Simulation summary

When the neutral Sb self-interstitial in Sb4 Sn3 (P-43m) (28-atom supercell) is calculated with r2SCAN meta-GGA, the largest host-atom relaxation distance is 0.340 Å.
When a substitutional Al impurity at the Si site (6-fold site) in Co1 Si4 Ti1 (R-3m) (substituted fraction x = 1/16) is calculated with PET-OMat-S (machine-learned potential), the substitution energy is -0.07 eV.